DFT results

Within RPBE ΔSCF on r²SCAN+rVV10 geometries, a surface W atom (bonded to 10 W, and to Zn of the adsorbate; level with the adsorbate-free surface's top heavy atom; one of 4 alike) beside the adsorbed product of the step ZnEt* → Zn* + Et* (earlier: ZnEt2 dissociates at its bond to Et) on bare W(110) (coverage 0.88 per nm²) (remark: its lab check passed, but had no case like this; the product may have lower forms) is found to have a core-level W 4f7/2 binding energy (from the Fermi level, calibrated to one measured line) of 31.02 eV and a core-level W 4f7/2 binding-energy shift (relative to the substrate's own line) of -0.37 eV.